Within HSE06, Ti3InN in Cmmm is found to have a density of electronic states g(E) within roughly 0.4 eV on either side of the Fermi level of 0.472 states/eV per atom.

Within r2SCAN, $\mathrm{Sb_{Se}}$ (site 1 of 4) in TaMoS$_2$Se$_2$ in P3m1 (1 out of 12) is found to have a density of electronic states g(E) within roughly 0.4 eV on either side of the Fermi level of 0.503 states/eV per atom.

Au$_8$Cu in I4/mmm was studied in r2SCAN+D3(BJ), where its density of electronic states g(E) within roughly 0.4 eV on either side of the Fermi level equals 0.262 states/eV per atom.

$\mathrm{Ga_{Pt}}$ (site 1 of 2) in Pt$_2$Al in Pnma (1 out of 16) was studied in r2SCAN+rVV10, where its density of electronic states g(E) within roughly 0.4 eV on either side of the Fermi level equals 0.290 states/eV per atom.

Within PBEsol, a neutral Co-on-Si antisite in Mn2CoSi in I4/mmm (32-atom cell) (remark: doubtful) is found to have a density of electronic states g(E) within roughly 0.4 eV on either side of the Fermi level of 0.798 states/eV per atom, a degree of spin polarisation around E$_F$ of 57.76 %, a net magnetic moment of the simulation cell (spin only) of 19.7 μ_B and a highest spin moment of any atom of 2.622 μ_B.

Within r2SCAN, CoCuIn2 in P6/mmm is found to have a density of electronic states g(E) within roughly 0.4 eV on either side of the Fermi level of 0.361 states/eV per atom, a degree of spin polarisation around E$_F$ of -25.40 % and a highest spin moment of any atom of 1.645 μ_B.

B substituting for Si (next to 3 Ge and 1 Sn) in Si2GeSn in R-3m (1 in 16) was studied in optB88-vdW, where its density of electronic states g(E) within roughly 0.4 eV on either side of the Fermi level equals 0.106 states/eV per atom.

A neutral Mn vacancy in Mn2Ni5Si in Pbam (32-atom cell) was studied in HSE06, where its density of electronic states g(E) within roughly 0.4 eV on either side of the Fermi level equals 0.249 states/eV per atom, its degree of spin polarisation around E$_F$ equals 2.85 %, its net magnetic moment of the simulation cell (spin only) equals 38.92 μ_B and its highest spin moment of any atom equals 3.935 μ_B.

Within optB88-vdW, Au$_6$In$_2$Bi$_3$Sb in Pm is found to have a density of electronic states g(E) within roughly 0.4 eV on either side of the Fermi level of 0.361 states/eV per atom.

Within LDA, TiRuP in P31m is found to have a density of electronic states g(E) within roughly 0.4 eV on either side of the Fermi level of 0.692 states/eV per atom.

$\mathrm{Zr_{Sc}}$ in LaScNi$_4$ in F-43m (1 out of 4) was studied in r2SCAN, where its density of electronic states g(E) within roughly 0.4 eV on either side of the Fermi level equals 0.687 states/eV per atom.

Rh3Ga5 in P-1 was studied in mTASK, where its density of electronic states g(E) within roughly 0.4 eV on either side of the Fermi level equals 0.239 states/eV per atom.

$\mathrm{Pd_{Cu}}$ in NbIrCu$_4$ in F-43m (1 out of 16) was studied in r2SCAN, where its density of electronic states g(E) within roughly 0.4 eV on either side of the Fermi level equals 0.391 states/eV per atom.

Fe substituting for Mo in Ta2Mo in C2/m (1 in 12) was studied in vdW-DF-cx, where its density of electronic states g(E) within roughly 0.4 eV on either side of the Fermi level equals 0.812 states/eV per atom.

Sc$_{10}$Ge$_3$As$_3$ in P-62m was studied in vdW-DF2, where its density of electronic states g(E) within roughly 0.4 eV on either side of the Fermi level equals 0.777 states/eV per atom.

Within mBEEF, NiPtAl in Pnma is found to have a density of electronic states g(E) within roughly 0.4 eV on either side of the Fermi level of 0.479 states/eV per atom and an enthalpy of mixing ΔH$_{mix}$ from the Pnma end members Pt$_2$Al and Ni$_2$Al of -46.46 meV/atom.